Computed values

[r²SCAN] magnesium metagermanate (MgGeO3) (R3), under biaxial strain of -2.4% in the (0001) plane (remark: doubtful): hole mass (harmonic mean over directions) = 2.151 m_e
[PBEsol] delafossite CuInO2 (R-3m), +3.38% shear strain between [0001] and [11-20] (remark: doubtful): hole mass (harmonic mean over directions) = 3.040 m_e
[r2SCAN+D3(BJ)] CaPtO3 (P6322) (remark: doubtful): hole mass (harmonic mean over directions) = 2.340 m_e
[r²SCAN] barium magnesium tantalate (Ba3MgTa2O9) (P-3m1), at p = 3 GPa (remark: doubtful): hole mass (harmonic mean over directions) = 1.293 m_e
[HSE06+D3(BJ)] C12H10CuN12 (P-1), under biaxial strain of -0.75% in the (001) plane: hole mass (harmonic mean over directions) = 3.296 m_e, largest spin moment on one atom = 0.748 μB
[v2-sregTM] YScAl2N4 (I-4m2): hole mass (harmonic mean over directions) = 0.442 m_e
[HSE06] CuBS2 (P21), +1.5% uniaxial deformation along [001], cell otherwise fixed (remark: doubtful): hole mass (harmonic mean over directions) = 1.368 m_e
[GAM] PbZn4SSe4 (I-4m2): hole mass (harmonic mean over directions) = 1.123 m_e
[PBEsol] Sr2ZrO2Se2 (I4/mmm): hole mass (harmonic mean over directions) = 0.376 m_e, shear modulus (Hill average) = 50.37 GPa, Young's modulus (Hill average) = 124.6 GPa, elastic constant C11 = 199.8 GPa, elastic constant C12 = 78.68 GPa
[r²SCAN] CdGa4Sb4S (R3m): hole mass (harmonic mean over directions) = 0.075 m_e
[WC] CaZnSe2 (I-42d): hole mass (harmonic mean over directions) = 0.447 m_e
[rev-vdW-DF2] carbon ditelluride (CTe2) (Pnma): hole mass (harmonic mean over directions) = 0.755 m_e
[HSE06+D3] C4H12Br4FeAs (F-43m): hole mass (harmonic mean over directions) = 1.569 m_e, largest spin moment on one atom = 3.949 μB
[LDA (VWN)] calcium astatide (CaAt2) (P-3m1), +3% biaxial strain parallel to (0001), zero out-of-plane strain: hole mass (harmonic mean over directions) = 0.638 m_e
[r2SCAN+D3(BJ)] Sr3Bi2Se6 (R-3m), -1.2% uniaxial strain along [1-100]: hole mass (harmonic mean over directions) = 0.673 m_e, energy relative to the unstrained cell = 0.863 meV/atom, uniaxial stress, positive in tension = -0.739 GPa
[r2SCAN+D3(BJ)] Sn3TeSe5 (R3): hole mass (harmonic mean over directions) = 0.711 m_e
[PBEsol] CaBPO5 (P3121): hole mass (harmonic mean over directions) = 1.359 m_e
[r²SCAN] Pb3STe2 (Immm), +3% biaxial strain parallel to (010), zero out-of-plane strain: hole mass (harmonic mean over directions) = 0.155 m_e, energy relative to the unstrained cell = 20.57 meV/atom, mean in-plane stress, positive in tension = 3.163 GPa
[GAM] Cs2SiH6 (Fm-3m), +2% [001] uniaxial strain (remark: doubtful): hole mass (harmonic mean over directions) = 1.925 m_e
[LDA] rhombohedral perovskite potassium niobate, under biaxial strain of -4.5% in the (11-20) plane (remark: doubtful): hole mass (harmonic mean over directions) = 1.359 m_e
[MVS] Na3Ba3Sb2Bi (P-62m), sheared by +3.6% between the [11-20] and [0001] axes: hole mass (harmonic mean over directions) = 0.351 m_e
[r²SCAN] lanthanum tantalate (LaTaO4) (Pbca), under biaxial strain of -2.4% in the (001) plane: hole mass (harmonic mean over directions) = 1.066 m_e, energy relative to the unstrained cell = 17.45 meV/atom, mean in-plane stress, positive in tension = -8.332 GPa
[rVV10] C8H6Br2N2 (Pca21): hole mass (harmonic mean over directions) = 1.603 m_e, shear modulus (Hill average) = 5.63 GPa, Young's modulus (Hill average) = 14.82 GPa, Poisson's ratio (Hill average) = 0.316
[rev-vdW-DF2] CdI2-type ytterbium(II) iodide (remark: 4f levels left out): hole mass (harmonic mean over directions) = 0.866 m_e
[r2SCAN+D3(BJ)] Al2Se3S2 (Cm): hole mass (harmonic mean over directions) = 0.427 m_e
[r²SCAN] InAlSbAs (P3m1): hole mass (harmonic mean over directions) = 0.132 m_e, shear modulus (Hill average) = 29.88 GPa, Young's modulus (Hill average) = 76.22 GPa, elastic constant C11 = 100.1 GPa, elastic constant C12 = 39.29 GPa
[r²SCAN] Mg8S3Se4Te (P4/mmm): hole mass (harmonic mean over directions) = 0.479 m_e
[r²SCAN] C20H8I2Mn2O8S2 (P-1) (remark: doubtful): hole mass (harmonic mean over directions) = 3.361 m_e
[optB86b-vdW] Ge2H7N3O2 (P-1) (remark: doubtful): hole mass (harmonic mean over directions) = 2.907 m_e
[mTASK] ScIn2Ga2N5 (Imm2): hole mass (harmonic mean over directions) = 0.640 m_e
[LDA] C6H3I2NO3 (P-1): hole mass (harmonic mean over directions) = 1.404 m_e
[BLYP+D3] NaLiZnS2 (P3m1), +1.5% biaxial strain parallel to (0001), zero out-of-plane strain: hole mass (harmonic mean over directions) = 0.757 m_e, energy relative to the unstrained cell = 3.229 meV/atom, mean in-plane stress, positive in tension = 1.698 GPa